DFT results

[binary-encounter-Bethe (BEB) theory on Hartree-Fock orbitals with an ωB97M-V threshold] gaseous W(iPr)Cl5, name: pentachloro(isopropyl)tungsten (remark: not checked against measurements; Hartree-Fock's electronic state may differ from DFT's): electron-impact ionization rate coefficient (Maxwellian electrons, kT = 2 eV) = 4e-16 m³/s, electron-impact ionization rate coefficient (Maxwellian electrons, kT = 3 eV) = 3.9e-15 m³/s, electron-impact ionization rate coefficient (Maxwellian electrons, kT = 5 eV) = 3e-14 m³/s, electron-impact ionization rate coefficient (Maxwellian electrons, kT = 10 eV) = 1.7e-13 m³/s
[LAK on r2SCAN geometries] non-crystalline In–Ga–Zn oxide with [In]:[Ga]:[Zn] = 5:1:3, O atom (bonded to 4 In; 3.70 Å from the defect) at interstitial H (charge -1; as H on metal; nearest metals In at 2.0 Å, In at 2.0 Å, Zn at 2.4 Å, Zn at 2.8 Å and In at 3.6 Å) (remark: such values missed their lab check; a learned potential made the glass; usually not the lowest form at this charge): quadrupole coupling C_Q of ¹⁷O = 2.44 MHz
[DLPNO-CCSD(T)/CBS//B3LYP-D4 plus ωB97M-V/SMD solvation] aqueous cleavage of the Si-N bond of SiH(NH2)2-NHSiH3 (a cluster model of hydrogen-rich nitride or polysilazane) by F⁻, 3 extra explicit H2O, [etchant] = 1 M, associative pathway (remark: this method missed its lab check): Gibbs energy of the product complex relative to the separated reactants (25 °C) = 6.2 kJ/mol
[HSE06-D3(BJ)//r2SCAN+rVV10] InP(100)-(2×2), ending in P dimers with one H each, etch step *In + *PH + HF(g) + NH3(g) → *In-F + *PH-H + NH3(g) (HF splitting its H-F bond over In and PH, with NH3 as the proton's relay), surface area of 1.39 nm² per cell (remark: not checked against measurements): co-adsorption energy of both molecules before reaction (negative if bound) = -1.15 eV, reaction energy (from the separated reactants to the separated products) = -0.35 eV, reaction energy (from the separated reactants to the adsorbed products, before desorption) = -0.65 eV, desorption energy of the gaseous product = 0.30 eV
[PBEsol on r2SCAN geometries] hexagonal Si (silicon) [P63/mmc], glide on (10-10) with slip vector 1/3[-12-10], cut through the narrow interlayer gap, 1.11 Å wide (remark: not checked against measurements): unstable stacking fault energy (relaxed only along the normal) = 2172 mJ/m²
[DFT (r2SCAN)] amorphous ternary oxide containing indium and gallium in a mole ratio of 3 to 1, In atom (bonded to 6 O at 2.03 to 2.59 Å), quenched, defect-free, sample ID 3 (remark: such values missed their lab check, which had only other elements; a learned potential made the glass): quadrupole coupling C_Q of ¹¹⁵In = -348 MHz, field-gradient asymmetry η = 0.48
[r2SCAN+rVV10 on rescaled rev-vdW-DF2 geometries] Cl in place of one Ti atom 5.1 Å below the Si/Ti-terminated Ti5Si3(0001) surface, Cl relaxes off the site (remark: the same calculation in rev-vdW-DF2 missed its lab check on pure metals; the slab may have a lower magnetic state; not fully relaxed): substitution energy (Cl taken from gaseous HCl minus ½ H2, Ti returned to solid Ti) = 2.06 eV
[ωB97M-V//ωB97X-D3(BJ)] the gas-phase dissociative ionization e⁻ + ZnMeBr → ZnMe + Br⁺ + 2 e⁻ (remark: not checked against measurements): thermochemical threshold energy at 0 K = 15.78 eV
[ωB97M-V//ωB97X-D3(BJ)] the gas-phase dissociative ionization e⁻ + ZnMe(OSiMe3) → Zn(OSiMe3) + CH3⁺ + 2 e⁻ (remark: not checked against measurements): thermochemical threshold energy at 0 K = 13.04 eV
[PBEsol ΔSCF on r2SCAN+rVV10 geometries] bare non-crystalline InGaZnO4, surface In atom (bonded to 4 O, and to O of the adsorbate; 1.2 Å below the adsorbate-free surface's top heavy atom) beside intact adsorbed RuO4, surface coverage 0.86 nm⁻² (remark: its lab check passed, but had no case like this; one small patch, and a learned potential made the glass): core-level In 3d5/2 binding-energy shift (relative to the substrate's own line) = 0.21 eV
[LAK on r2SCAN geometries] amorphous form of Ga2O3, O atom (bonded to 3 Ga; 2.42 Å from the defect) at an O vacancy holding one H (charge +1; as H on metal; the missing O was bonded to 3 Ga; nearest metals Ga at 1.8 Å, Ga at 2.0 Å, Ga at 2.3 Å, Ga at 3.1 Å and Ga at 3.2 Å) (remark: such values missed their lab check; a learned potential made the glass): quadrupole coupling C_Q of ¹⁷O = 3.83 MHz
[r2SCAN+rVV10] oxygen-doped wurtzite AlN (12.5% of the anion sites) with 4.17% compensating cation vacancies, no applied stress or strain, Al46N42O6 cell, mono-domain (remark: not checked against measurements): elastic constant C11 = 369 GPa, elastic constant C12 = 129 GPa, elastic constant C13 = 102 GPa, elastic constant C33 = 350 GPa, elastic constant C44 = 113 GPa
[harmonic transition-state theory on r2SCAN+rVV10//rev-vdW-DF2] COH_ads → CO_ads + H_ads on silicon-terminated Mo3Si(110) (remark: the same calculation in rev-vdW-DF2 missed its lab check on barriers): log10 of the forward rate constant in s⁻¹ (200 °C) = 9.7, log10 of the forward rate constant in s⁻¹ (300 °C) = 10.2, log10 of the forward rate constant in s⁻¹ (400 °C) = 10.6, log10 of the backward rate constant in s⁻¹ (300 °C, per site at unit coverages) = -0.3
[DFT (r2SCAN)] amorphous In-Ga-Zn oxide (In:Ga:Zn = 10:1:1), In atom (bonded to 5 O; 3.57 Å from the defect) at interstitial H (charge -1; as a hydroxyl; nearest metals In at 2.6 Å, Zn at 2.6 Å, In at 2.7 Å, In at 2.8 Å and Zn at 2.9 Å) (remark: such values missed their lab check, which had only other elements; a learned potential made the glass; it may ionize in a larger cell; metals trap two of the electrons, and in HSE06 such forms are almost never as stable as charge +1): quadrupole coupling C_Q of ¹¹⁵In = -264 MHz, field-gradient asymmetry η = 0.67
[rev-vdW-DF2] CNH* → CN* + H* step on ruthenium/silicon-terminated CsCl-type RuSi(110) (remark: not checked against measurements): reaction energy (each species adsorbed separately) = 0.45 eV
[B2GP-PLYP-D3(BJ)//ωB97X-D3(BJ)] H⁻ formation from gaseous SiH3Cl by electron-induced ion-pair dissociation, leaving SiH2Cl⁺ (remark: not checked against measurements): thermochemical threshold energy at 0 K = 11.12 eV